Simulation summary

crystal & space group & case & theory & theoretical bandgap [eV] \\
\hline
ordered AuN2Te0.5Se0.5 & P-1 & P-1 order with 100% unlike pairs & HSE06+D3 & 1.6 \\
AgCrTeF2 & P4/mmm & spins 120° spiral & DFT-HSE06 & 0.0 \\
Hf2TaPtSi4 & Pmm2 & - & DFT-HSE06 & 0.0 \\
WTiSeS3 & - & sheet & HSE12s & 0.0 \\